Computed values

According to r2SCAN, Zn2Ca2BaSi2 (R-3m) has an imaginary part of the dielectric constant due to interband transitions at 0.5 eV of 25, an imaginary part of the dielectric constant due to interband transitions at 0.75 eV of 13, an imaginary part of the dielectric constant due to interband transitions at 1 eV of 9.6, an imaginary part of the dielectric constant due to interband transitions at 1.25 eV of 12, an imaginary part of the dielectric constant due to interband transitions at 1.5 eV of 3.9 and an imaginary part of the dielectric constant due to interband transitions at 2 eV of 15.
According to r2SCAN, Nb2TaSi2 (P4/mbm) has an imaginary part of the dielectric constant due to interband transitions at 0.5 eV of 57, an imaginary part of the dielectric constant due to interband transitions at 0.75 eV of 39, an imaginary part of the dielectric constant due to interband transitions at 1 eV of 39, an imaginary part of the dielectric constant due to interband transitions at 1.25 eV of 29, an imaginary part of the dielectric constant due to interband transitions at 1.5 eV of 28 and an imaginary part of the dielectric constant due to interband transitions at 2 eV of 23.
According to r2SCAN, ZnRhRuHf (Pmmm) has an imaginary part of the dielectric constant due to interband transitions at 0.5 eV of 56, an imaginary part of the dielectric constant due to interband transitions at 0.75 eV of 37, an imaginary part of the dielectric constant due to interband transitions at 1 eV of 23, an imaginary part of the dielectric constant due to interband transitions at 1.25 eV of 18, an imaginary part of the dielectric constant due to interband transitions at 1.5 eV of 14 and an imaginary part of the dielectric constant due to interband transitions at 2 eV of 15.
At the r2SCAN level, MnCo2 (Fd-3m) shows an imaginary part of the dielectric constant due to interband transitions at 3 eV of 17 and an imaginary part of the dielectric constant due to interband transitions at 5 eV of 6.2.
According to r2SCAN, AlCuNi2 (Cmmm) has an imaginary part of the dielectric constant due to interband transitions at 0.5 eV of 30, an imaginary part of the dielectric constant due to interband transitions at 0.75 eV of 32, an imaginary part of the dielectric constant due to interband transitions at 1 eV of 36, an imaginary part of the dielectric constant due to interband transitions at 1.25 eV of 34, an imaginary part of the dielectric constant due to interband transitions at 1.5 eV of 25 and an imaginary part of the dielectric constant due to interband transitions at 2 eV of 17.
At the r2SCAN level, TaHfGe (Pnma) shows an imaginary part of the dielectric constant due to interband transitions at 3 eV of 14 and an imaginary part of the dielectric constant due to interband transitions at 5 eV of 12.
At the r2SCAN level, AlHfAu2 (P6_3/mmc) shows an imaginary part of the dielectric constant due to interband transitions at 0.5 eV of 21, an imaginary part of the dielectric constant due to interband transitions at 0.75 eV of 13, an imaginary part of the dielectric constant due to interband transitions at 1 eV of 18, an imaginary part of the dielectric constant due to interband transitions at 1.25 eV of 25, an imaginary part of the dielectric constant due to interband transitions at 1.5 eV of 30 and an imaginary part of the dielectric constant due to interband transitions at 2 eV of 17.
At the r2SCAN level, Ca2Co3Ir2B4 (Fmmm) shows an imaginary part of the dielectric constant due to interband transitions at 0.5 eV of 27, an imaginary part of the dielectric constant due to interband transitions at 0.75 eV of 28, an imaginary part of the dielectric constant due to interband transitions at 1 eV of 32, an imaginary part of the dielectric constant due to interband transitions at 1.25 eV of 29, an imaginary part of the dielectric constant due to interband transitions at 1.5 eV of 27 and an imaginary part of the dielectric constant due to interband transitions at 2 eV of 20.